{"compound": "α-quartz silicon(IV) oxide", "space_group": "P3₂21", "system": "B at the Si position next to Na in an interstitial position (B_Si–Naᵢ), charge 0", "method": "r2SCAN meta-GGA", "remark": "such values missed their lab check", "initial-state O 1s core-level binding energy shift relative to the pristine crystal for an atom 3.0 Å from the defect center (higher value of 2 inequivalent site types at that distance) [eV]": 0.48, "O 1s binding energy shift relative to defect-free bulk in the initial-state approximation (single atom 3.3 Å from the defect centre) [eV]": 0.59, "Si 2p binding energy shift relative to defect-free bulk in the initial-state approximation (single atom 3.3 Å from the defect centre) [eV]": -0.38, "O 1s binding energy shift relative to defect-free bulk in the initial-state approximation (single atom 3.5 Å from the defect centre) [eV]": 0.65, "initial-state Si 2p core-level binding-energy shift relative to the perfect crystal (single atom 3.8 Å from the defect center, lower value of the 2 inequivalent sites at that distance) [eV]": -0.48, "initial-state Si 2p core-level binding energy shift relative to the pristine crystal for an atom 3.8 Å from the defect center (higher value of 2 inequivalent site types at that distance) [eV]": 0.37}